DFT results

| formula | space group | case | functional | remark | result |
|---|---|---|---|---|---|
| reaction SiCH3* → CH3* + Si* on Si/Ti-terminated C54-TiSi2(131) (axes a < b < c) | - | - | r2SCAN+rVV10//rev-vdW-DF2 | the same calculation in rev-vdW-DF2 missed its lab check | activation barrier from the adsorbed reactant 0.70 eV |
| α-cristobalite SiO₂(101) with a surface NH₂ density of 4.9 nm⁻² | - | etch step (*O)2SiF2 + H2O(g) → (*O)SiF2(OH) + *OH (H2O breaking the Si-O back bond; once the site has reacted with 1 HF), in-plane cell area of 1.63 nm² | rev-vdW-DF2//r2SCAN+rVV10 | not checked against measurements; the surface is metastable, as it has a lower form | adsorption energy before reaction (negative if bound) -0.44 eV; reaction energy (from the separated reactants to the product) 0.10 eV; reaction energy (from the separated reactants to the product, at the best site found) -0.37 eV |
| amorphous oxide with a metal composition of In:Ga:Zn = 2:3:1 | - | O atom (bonded to 2 In, 1 Ga and 1 Zn at 1.85 to 2.36 Å), melt-quench model no. 3, without defects | HSE06 on r2SCAN geometries | such values missed their lab check; a learned potential made the glass | quadrupole coupling C_Q of ¹⁷O 4.21 MHz |
| the transition state of the gas-phase ligand exchange MoO2(acac)2 + Al(CH3)2Cl → MoO2(acac)Cl + Al(acac)(CH3)2 | - | singlet path; acac: acetylacetonate | ωB97X-D3(BJ) | - | magnitude of the imaginary frequency 55 cm-1; total Hirshfeld charge on the first reactant's atoms 0.21 e |
| SiH2(NHtBu)2 adsorbed on GaN(0001), with NH2 on three in four of the top Ga atoms and NH3 on the rest | - | associative (non-dissociative) adsorption at 0.95 nm⁻² | r2SCAN+rVV10 | the slab has an unscreened polarization field | deformation energy of the surface 0.01 eV; deformation energy of the adsorbate 0.03 eV; interaction energy of the deformed adsorbate and surface -0.77 eV; nonlocal dispersion term of the adsorption energy -0.54 eV |
| N₂O on O-precovered Rh(111) (9.9 O/nm²) | - | A = 1.01 nm² | rev-vdW-DF2 | this method missed its lab check on clean surfaces; the search may have missed a lower arrangement of the layer; it binds differently on the clean surface | change in adsorption energy from the clean surface (positive if weaker) 0.38 eV |
| pristine aluminum (111) substrate | - | surface Al atom (bonded to 6 Al, and to Cl and Ta of the adsorbate; 0.4 Å above the adsorbate-free surface's top heavy atom) beside intact adsorbed TaCl5, adsorption density 0.91 nm⁻² | PBEsol ΔSCF on r2SCAN+rVV10 geometries | its lab check passed, but had no case like this | core-level Al 2p3/2 binding energy (from the Fermi level, calibrated to one measured line) 73.16 eV; core-level Al 2p3/2 binding-energy shift (relative to the substrate's own line) 0.52 eV |
| lone O ad-atom on W(211) | - | - | DFT (PBEsol) | the same calculation in r2SCAN+rVV10 missed its lab check on barriers | hopping diffusion barrier in the easiest direction 0.976 eV; hopping diffusion barrier in the second easiest direction 1.614 eV |
| bare Cu(111) | - | reaction AlMe2* → AlMe* + Me* (further dissociation; following AlMe3 → AlMe2* + Me*; the grafted Al is bonded to three Cu of the surface), 0.88 nm² cell | r2SCAN+rVV10 | - | zero-point correction to the activation barrier 0.00 eV; zero-point correction to the reaction energy -0.01 eV |
| Si | - | Sb–Si defect pair (Sb(Si)–Siᵢ), total spin moment of 0 μB in the +1 charge state and 1 μB in the 0 charge state, with a metastable structure in the +1 charge state | DD-r2SCAN | it has rearranged away from the named sites; such values missed their lab check | relaxation energy (charge +1, from the geometry of charge 0) 0.04 eV; Huang Rhys factor (charge +1, from the geometry of charge 0) 2.8; effective phonon energy (charge +1, along the +1/0 configuration coordinate) 13 meV; relaxation energy (charge 0, from the geometry of charge +1) 0.04 eV; Huang Rhys factor (charge 0, from the geometry of charge +1) 2.9; effective phonon energy (charge 0, along the +1/0 configuration coordinate) 14 meV |
| cubic Zn₄SeS₃ | #215 | substitutional Sn on the Se site (Sn(Se)), ordered alloy | r2SCAN with HSE06 band edges | an unsure finite-size correction; the host's gap may be too narrow | transition level above valence band (+4/+1) 0.66 eV; transition level below conduction band (+4/+1) 2.38 eV |
| ZrSiO4 | I41/amd | La on Zr's site next to N on O's site, charge 0, spin 1, about Cs symmetry, nucleus: La with 7 O at 2.30 to 2.47 Å and 1 N at 2.67 Å, part of the defect, 2.67 Å from the atom with the most spin | hybrid DFT (HSE06) | the ground state is unsure; the isotropic part lacks core polarization | isotropic ¹³⁹La hyperfine coupling a 15.2 MHz; axial ¹³⁹La hyperfine coupling b (A∥ = a + 2b) 18.0 MHz |
| interstitial oxygen near the interfaces of a HfO₂/SiO₂ bilayer dielectric on Si(110) | - | within the amorphous SiO₂ layer, 1.1 Å from its boundary with the upper (110) face of Si (interface 1), q = 0: bound to 2 Si, q = -2: bound to 2 Si | hybrid DFT (HSE06) | one site in one model; its rebonding leaves an atom further out short of a bond; this method missed its lab check | isotropic Si-29 hyperfine coupling of the atom with the most spin (charge state -1) -248.2 MHz |
| reaction HfH(NH2)CpCl2* → HfH(NH2)CpCl* + Cl* on Hf/N-terminated HfN(100) | - | - | RPBE//rev-vdW-DF2 | this method puts whole depositions too far uphill | reaction energy (each species adsorbed separately) -0.32 eV |
| aqueous oxidation of the Si-Ge bond of Si(OH)-Ge at a corner of a ten-atom cage cut from silicon and capped with H, as on a (111) face, with Si elsewhere (a cluster model of SiGe) by HO2⁻ | - | 1 M etchant, +3 explicit H2O, multi-step oxidation | ωB97M-V/SMD//B3LYP-D4 | this method missed its lab check; the change with temperature is unreliable; ωB97M-V's barriers for Ge and SiGe are far above those from measured etch rates | Gibbs energy barrier at 80 °C (largest rise from the reactants or any minimum reached first) 41.6 kJ/mol; log10 of the Eyring rate per bond in s⁻¹ (80 °C, 1 mol/L of etchant) 6.7 |
| Ta3N5 | Cmcm | interstitial Ag | hybrid DFT (HSE06) | - | distance from the Ag atom to its nearest neighbour, N (charge +3) 2.07 Å; distance from the Ag atom to its nearest neighbour, N (charge +1) 2.44 Å |
| a-HfO₂ on a-In₂O₃ | - | O vacancy with added F (charge +1; 5.5 Å into the amorphous HfO2 from the interface; nearest its centre are F at 0.0 Å, Hf at 2.1 Å and Hf at 2.1 Å) in a stack | PBEsol on HSE06 geometries | atoms' shifts narrowly missed their lab check; one small model of the interface | initial-state O 1s binding-energy shift caused by the defect (one atom 3.0 Å from the defect's centre, the 3rd highest in value of 3 sorts there) 0.01 eV; initial-state O 1s binding-energy shift caused by the defect (mean over 2 atoms 3.0 Å from the defect's centre, the 2nd highest in value of 3 sorts there) 0.14 eV; initial-state O 1s binding-energy shift caused by the defect (one atom 3.0 Å from the defect's centre, the highest in value of 3 sorts there) 0.21 eV; initial-state O 1s binding-energy shift caused by the defect (one atom 3.1 Å from the defect's centre) 0.11 eV; initial-state Hf 4f binding-energy shift caused by the defect (one atom 3.3 Å from the defect's centre, the lower in value of 2 sorts there) -0.02 eV; initial-state Hf 4f binding-energy shift caused by the defect (one atom 3.3 Å from the defect's centre, the higher in value of 2 sorts there) 0.05 eV |
| the aqueous cleavage of the Si-Si bond of SiH2(OH)-SiH3 (a cluster model of silicon) by water (helped by H3PO4) | - | 3 further explicit waters, etchant at 1 mol/L, direct path with no adduct | r2SCAN-D4/SMD//B3LYP-D4 | this method missed its lab check | Gibbs energy of the reactant complex relative to the separated reactants (25 °C) 9.7 kJ/mol; Gibbs energy of the transition state relative to the separated reactants (Si-O forms, Si-Si breaks and 3 H transfers, 25 °C) 110.7 kJ/mol; Gibbs energy of the product complex relative to the separated reactants (25 °C) -79.8 kJ/mol |
| SiO₂/GaN(11̄00) | - | O atom (bonded to 3 Si at 1.78 to 1.82 Å; 4.5 Å from the defect's centre; 5.6 Å into the amorphous SiO2 from the interface) at an O vacancy (charge +2; 4.3 Å into the amorphous SiO2 from the interface) in a stack | HSE06 ΔSCF | atoms' shifts narrowly missed their lab check; one small model of the interface; not converged with the cell's size | core-level O 1s binding-energy shift (relative to the mean line inside the amorphous SiO2 without the defect) 2.95 eV |
| the aqueous cleavage of the In-N bond of In(OH)F(H2O)-NHIn(OH)2(H2O) (a cluster model of InN) by H2O2 (keeping its O-O bond) | - | 3 further explicit waters, etchant at 1 mol/L, a path on which the metal first binds the new group | LC-ωPBE-D3(BJ)/SMD//B3LYP-D4 | this method missed its lab check; the metal has fewer neighbors than in many solids, so may react far more easily than its film; the metal may hold too few waters; ωB97M-V's barriers on metals are below measured ones; forms with a further bridge, which can be much lower, were left out | Gibbs energy barrier at 25 °C (largest rise from the reactants or any minimum reached first, even off the path) 69.4 kJ/mol; log10 of the Eyring rate per bond in s⁻¹ (25 °C, 1 mol/L of etchant) 0.6 |
| α-Al₂O₃ | #167 | Ga–vacancy defect pair (Ga(Al)–V(O)), charge -1, spin 1/2, about C1 symmetry, nucleus: O with 4 Al at 1.85 to 2.01 Å, 2.95 Å from the atom with the most spin | PBEsol on HSE06 geometries | - | isotropic ¹⁷O hyperfine coupling a -34.9 MHz; axial ¹⁷O hyperfine coupling b (A∥ = a + 2b) -3.37 MHz; quadrupole coupling eQVzz/h of ¹⁷O 2.31 MHz; net spin on the atom (in its Voronoi cell) 0.030 electrons |
| amorphous oxide with a metal composition of In:Ga:Zn = 4:1:1 | - | O atom (bonded to 3 In and 1 Ga at 1.88 to 2.63 Å), melt-quench model no. 5, without defects | HSE06 on r2SCAN geometries | such values missed their lab check; a learned potential made the glass | quadrupole coupling C_Q of ¹⁷O 4.62 MHz |
| formation of [Co(C₃H₂O₄)(H₂O)₄]⁺(aq) from [Co(C₃H₃O₄)(H₂O)₅]²⁺(aq) with release of H⁺ and H₂O into solution | - | ligand, in any protonation state: malonate | ωB97M-V/C-PCM//B3LYP-D4 with no outer waters and a literature proton hydration energy | the same calculation in ωB97M-V/SMD missed its lab check | pKa at 25 °C -9.6 |
| Bi at the Mo(110)/α-Al₂O₃(0001) coincidence interface with Al-terminated α-Al₂O₃ | - | solute coverage 1 atom per 0.77 nm², 11:4 coincidence cell, 7.1° rotation, Al₂O₃ strained 2.4% and -3.9% | RPBE | the same calculation in r2SCAN missed its lab check; an idealized interface, with no sites tried inside the Al2O3; the cell's two interfaces act on each other across the thin layer | Rice-Wang change in the work of separation per solute atom (negative if embrittling) (solute on the Mo fracture surface) -3.04 eV |
| non-crystalline In-Zn oxide of metal composition In:Zn = 1:1 | - | In atom (bonded to 5 O; 3.54 Å from the defect) at interstitial H (charge -1; as H on metal; nearest metals Zn at 1.7 Å, Zn at 1.8 Å, Zn at 2.8 Å, Zn at 3.1 Å and In at 3.5 Å) | DFT (r2SCAN) | not checked against measurements; a learned potential made the glass; usually not the lowest form at this charge; without the cell's charged background, about 0.2 eV higher per unit of positive charge; with the core hole its sign may differ | initial-state In 1s binding-energy shift (relative to its element's mean in the defect-free film) 0.06 eV; initial-state In 1s binding-energy shift (relative to the same atom without the defect) 0.07 eV |
| the reaction Ir(EtCp)(chd)* → Ir(chd)* + (EtCp)* on Ir(111) precovered with 5.6 NH per nm² | - | 1.61 nm² cell, chd: 1,3-cyclohexadiene | r2SCAN+rVV10//rev-vdW-DF2 | the same calculation in rev-vdW-DF2 missed its lab check on clean surfaces' barriers; counts from the reactant's rearranged layer; the top may be too high, as its layer is in a higher form than the reactant's; the search may have missed a lower arrangement of the layer; the path may rise further; only an estimate, as no saddle converged | energy of the transition state relative to the gas-phase reactant 0.60 eV |
| HfZrO₄ | #7 | Hf vacancy (V(Hf)), total magnetic moment 1 μB for q = -3 and 0 μB for q = -4 | HISS | one charge is never the lowest (negative U); such values missed their lab check | relaxation energy (charge -3, from the geometry of charge -4) 1.74 eV; Huang Rhys factor (charge -3, from the geometry of charge -4) 48; effective phonon energy (charge -3, along the -3/-4 configuration coordinate) 33 meV; relaxation energy (charge -4, from the geometry of charge -3) 1.82 eV; Huang Rhys factor (charge -4, from the geometry of charge -3) 48; effective phonon energy (charge -4, along the -3/-4 configuration coordinate) 35 meV |
| reaction [Ca(C₃H₃O₄)(H₂O)₆]⁺ + H₂O = [Ca(C₃H₂O₄)(H₂O)₇] + H⁺ in water | - | ligand, in any protonation state: malonate | r2SCAN-D4/SMD//B3LYP-D4 with 12 explicit outer waters | the same calculation in ωB97M-V/SMD missed its lab check; the method's mean absolute error on like measurements is 2.6 log units | pKa at 25 °C 2.9 |
| an α-In2Se3-type monolayer of AlGaS2Se (S-Al-Se-Ga-S from the bottom) | - | the polar form is the one with its fourfold metal below, in a form with sixfold metals and the middle anion off-centre, on the polar form's lattice | r2SCAN+rVV10 | not checked against measurements | energy relative to the polar form -61.88 meV per 5-atom cell |
| non-crystalline Ga-Zn oxide of metal composition Ga:Zn = 1:5 | - | O atom (bonded to 1 Ga and 2 Zn; 3.50 Å from the defect) at an O vacancy holding one H (charge +1; as H on metal; the missing O was bonded to 1 Ga and 3 Zn; nearest metals Ga at 1.8 Å, Zn at 2.0 Å, Zn at 2.5 Å, Zn at 2.7 Å and Ga at 3.2 Å) | LAK on r2SCAN geometries | such values missed their lab check; a learned potential made the glass | quadrupole coupling C_Q of ¹⁷O 3.60 MHz |
| HfO2 on GaN(0001) | - | Hf atom (bonded to 4 O at 2.04 to 2.15 Å and 2 N at 2.37 to 2.41 Å; 3.1 Å from the defect's centre; 0.9 Å into the amorphous HfO2 from the interface at the N face (000-1) of GaN) at an N dangling bond (backed by three Ga) (charge 0; spin moment 1 μB; 1.2 Å into the GaN from the interface at the N face (000-1) of GaN) in a stack | r2SCAN ΔSCF on HSE06 geometries | atoms' shifts narrowly missed their lab check; one small model of the interface; the mean of any spin-split line; the frozen core made Hf's shifts 21% too large in test molecules | core-level Hf 4f binding-energy shift (relative to the same atom without the defect) -0.03 eV |
| Zn-substituted Pbca Hf₀.₅Zr₀.₅O₂ (antipolar orthorhombic), Zn/(all cations) = 3.12%, compensating O vacancy site fraction = 1.56% | - | on a (111) polar-phase template at +2% epitaxial strain, in its own energetically favored orientation, one Zr₁₆Hf₁₅ZnO₆₃ quasirandom configuration | DFT-LDA | not checked against measurements | shortest edge of the pseudocubic cell 5.023 Å; middle edge of the pseudocubic cell 5.060 Å; longest edge of the pseudocubic cell 5.239 Å |